Computed values

Calculations on a Si atom (bonded to 2 H and 2 I, and to N of the surface) of intact adsorbed SiH2I2 on β-Si3N4(0001) slab terminated by 6.0 NH2 and 6.0 NH per square nanometer of surface (adsorption density 0.67 nm⁻²) with r2SCAN on r2SCAN+rVV10 geometries yield a Bader charge of Si (ground state) of 2.45 e, a Bader charge of Si (with the core hole, counting its charge) of 1.39 e and an adsorbate's gain of Bader electrons with the core hole (which overstates the charge transfer) of 0.29.